Calculated properties

compound, symmetry, measured, functional, result
CdSnP2 chalcopyrite, -, Debye temperature = 264 K (chalcopyrite), PET-OMAD-S (machine-learned potential), "elastic constant C44 41.15 GPa; ν_VRH 0.286; isotropic aggregate V_P 4.559 km/s; speed of sound (shear waves, polycrystal) 2.494 km/s; elastic-constant Debye temperature T_D 283.0 K"
tetragonal MgIn2GeN4, "I-4, tetragonal", -, PET-MAD-S 1.6 (machine-learned potential), "elastic constant C44 106.8 GPa; ν_VRH 0.284; isotropic aggregate V_P 6.439 km/s; speed of sound (shear waves, polycrystal) 3.535 km/s; elastic-constant Debye temperature T_D 491.7 K"
TiNbCoAl5, P4/mmm, -, PET-OMat-S (machine-learned potential), "elastic constant C44 73.53 GPa; ν_VRH 0.265; isotropic aggregate V_P 6.566 km/s; speed of sound (shear waves, polycrystal) 3.714 km/s; elastic-constant Debye temperature T_D 495.3 K"
tetragonal Al2CS, "P-4m2, tetragonal", -, PET-OMAD-S+D3(BJ) (machine-learned potential), "elastic constant C44 79.24 GPa; ν_VRH 0.276; isotropic aggregate V_P 8.660 km/s; speed of sound (shear waves, polycrystal) 4.816 km/s; elastic-constant Debye temperature T_D 649.8 K"
hexagonal YPtAs, "P-6m2, hexagonal", -, MACE-MPA-0 (machine-learned potential), "elastic constant C44 41.16 GPa; ν_VRH 0.328; isotropic aggregate V_P 4.285 km/s; speed of sound (shear waves, polycrystal) 2.168 km/s; elastic-constant Debye temperature T_D 264.1 K"
MgCdZn5Se7, R3m, -, MACE-MPA-0 (machine-learned potential), "elastic constant C44 17.02 GPa; ν_VRH 0.321; isotropic aggregate V_P 4.072 km/s; speed of sound (shear waves, polycrystal) 2.091 km/s; elastic-constant Debye temperature T_D 238.2 K"
Ba2Sr2Bi2O, I4/mmm, -, MACE-MPA-0 (machine-learned potential), "elastic constant C44 17.99 GPa; highest phonon frequency at q = 0 for the cell used in the calculation 176.7 1/cm; ν_VRH 0.271; isotropic aggregate V_P 3.203 km/s; speed of sound (shear waves, polycrystal) 1.794 km/s; elastic-constant Debye temperature T_D 180.1 K"
cubic Ba2CaH6, "Fm-3m, cubic", -, PBEsol, "elastic constant C44 15.21 GPa; ν_VRH 0.213; isotropic aggregate V_P 3.760 km/s; speed of sound (shear waves, polycrystal) 2.271 km/s; elastic-constant Debye temperature T_D 296.2 K"
cubic TaNi2Al, "Fm-3m, cubic", Debye temperature = 299 K (Heusler), PBEsol, "elastic constant C44 93.82 GPa; ν_VRH 0.368; isotropic aggregate V_P 5.285 km/s; speed of sound (shear waves, polycrystal) 2.418 km/s; elastic-constant Debye temperature T_D 345.4 K"
tetragonal TaSi2C3, "I-4m2, tetragonal", -, SevenNet-l3i5 (machine-learned potential), "elastic constant C44 1.59 GPa; ν_VRH 0.428; isotropic aggregate V_P 5.611 km/s; speed of sound (shear waves, polycrystal) 1.985 km/s; elastic-constant Debye temperature T_D 296.8 K"
PtPdZn, I4mm, -, PET-OMat-S (machine-learned potential), "elastic constant C44 82.11 GPa; ν_VRH 0.348; isotropic aggregate V_P 4.235 km/s; speed of sound (shear waves, polycrystal) 2.043 km/s; elastic-constant Debye temperature T_D 278.4 K"
MoPt2Ni, P4/mmm, -, SevenNet-l3i5 (machine-learned potential), "elastic constant C44 112.5 GPa; ν_VRH 0.333; isotropic aggregate V_P 4.396 km/s; speed of sound (shear waves, polycrystal) 2.200 km/s; elastic-constant Debye temperature T_D 301.7 K"
cubic HfIrCuIn, "F-43m, cubic", -, HSE06, elastic constant C44 80.39 GPa; ν_VRH 0.369
rhombohedral Al4Ga2SbAs5, "R3, rhombohedral", -, MACE-MPA-0 (machine-learned potential), elastic constant C44 26.58 GPa; highest phonon frequency at q = 0 for the cell used in the calculation 323.7 1/cm; energy relative to the composition-weighted average of Al2GaSb3 and Al2GaAs3 in their R3 forms 14.60 meV atom⁻¹; ν_VRH 0.299; calculated Vickers hardness (empirical relation) 4.797 GPa; isotropic aggregate V_P 5.138 km/s
tetragonal YPd3P, "I4mm, tetragonal", -, PET-OMAD-S (machine-learned potential), "elastic constant C44 43.79 GPa; ν_VRH 0.361; isotropic aggregate V_P 4.832 km/s; speed of sound (shear waves, polycrystal) 2.256 km/s; elastic-constant Debye temperature T_D 294.7 K"
tetragonal CsKRb2Mg4As4, "I4mm, tetragonal", -, PET-OMat-S (machine-learned potential), "elastic constant C44 11.99 GPa; ν_VRH 0.208; isotropic aggregate V_P 3.473 km/s; speed of sound (shear waves, polycrystal) 2.108 km/s; elastic-constant Debye temperature T_D 223.5 K"